DFT results

HfB(001) slab [Cmcm, #63], 9.6 Å film by MACE-MPA-0 (machine-learned potential) → E_surf 2.52 J/m²
Ba4Sr4Ca5(101) slab [I4/m, #87], 5.5 Å film by HSE06 → theoretical VBM–CBM gap 0.00 eV
MnPd6In [P4/mmm, #123], neutral Mn vacancy, 32-atom cell, from the pure elements by SevenNet-0 (machine-learned potential) → defect formation energy 1.87 eV
C14 Nb2Ni3Si(10-10) slab, 4.2 Å film by HSE06 → electronic DOS in a window of about ±0.2 eV centered on the Fermi energy 0.843 states/eV per atom
La2YAg [C2/m, #12], neutral Ag vacancy, 32-atom cell by HSE06 → electronic DOS in a window of about ±0.4 eV centered on the Fermi energy 0.955 states/eV per atom
Pt7Ag5 [C2/m, #12], neutral Ag vacancy (site 3 of 3), 36-atom cell by HSE06 → electronic DOS in a window of about ±0.4 eV centered on the Fermi energy 0.474 states/eV per atom
PtB(100) slab [I4/mmm, #139], 9.5 Å film by PBEsol → electronic DOS in a window of about ±0.2 eV centered on the Fermi energy 0.312 states/eV per atom
TaTi2Fe [Ama2, #40] by r²SCAN+rVV10 → electronic DOS in a window of about ±0.4 eV centered on the Fermi energy 1.008 states/eV per atom
Sb2Se2Te [R-3m, #166], As-on-Sb substitution, 1 in 14 by evGW0@PBEsol → theoretical maximum bandgap in the neighbourhood of the Fermi energy 0.809 eV, theoretical HOMO-LUMO energy gap ΔE_HL 0.809 eV
InGa4As4Sb(010) slab [Cm, #8], 8.2 Å film by HISS → theoretical direct gap E_g,dir 1.954 eV
Lu2PbCl2 [R-3m, #166], freestanding sheet, 3 layers by rVV10 → electronic DOS in a window of about ±0.2 eV centered on the Fermi energy 0.241 states/eV per atom
LaNbPO(100) slab [P4/nmm, #129], 10.0 Å film by r2SCAN → mean nearest-neighbor separation 2.398 Å, slab thickness between the outermost nuclei 8.185 Å, separation of the closest pair of atoms 2.246 Å
SrAgIn2 [Cmcm, #63], neutral In vacancy, 32-atom cell by r2SCAN → electronic DOS in a window of about ±0.4 eV centered on the Fermi energy 0.388 states/eV per atom
La6GeSe5 [C2/m, #12], I-on-Se substitution (site 3 of 3), 1 in 15 by SevenNet-0 (machine-learned potential) → substitutional energy 1.68 eV
CoPtO4 [I41md, #109], Cu-on-Co substitution, 1 in 4 by mBEEF (remark: doubtful: it includes the strain energy of another functional's geometry) → substitutional energy 2.81 eV
In4AlAs3Sb2 [R3m, #160] by PET-OMat-S (machine-learned potential) → K_0 45 GPa